First-principles data

According to r2SCAN meta-GGA, barium substituting for calcium (Ba_Ca) in fluorite CaF2 has a distance from the Ba atom to its nearest neighbour, F (charge -1) of 2.53 Å and a displacement of the Ba atom from the lattice site (charge -1) of 0.16 Å.